Computed values

| Compound | Space group | Case | Theory | Result |
|---|---|---|---|---|
| RhCuO2 | P6_3/mmc | temperature: 300 | r2SCAN+U | κL along c at room temperature (r2SCAN+U, phonon BTE) 80.67 W/m·K |
| Cu6Rb4O5 | P31m | - | r2SCAN+U | κL along c at room temperature (r2SCAN+U, phonon BTE) 0.42 W/m·K; phonon mean free path at 50% cumulative lattice thermal conductivity at room temperature (BTE, r2SCAN+U) 4.6 nm; r2SCAN+U BTE mean phonon thermal conductivity at room temperature neglecting phonon-isotope scattering 0.55 W/m·K; Γ_4ph/Γ_total of heat-carrying phonons at room temperature (r2SCAN+U, BTE) 22.0 % |
| Cu4AgNa3O8 | C2/m | temperature: 300 | r2SCAN+U | κL along c at room temperature (r2SCAN+U, phonon BTE) 2.46 W/m·K |
| V2ThCaO8 | I-4 | temperature: 300 | r2SCAN+U | κL along c at room temperature (r2SCAN+U, phonon BTE) 2.30 W/m·K |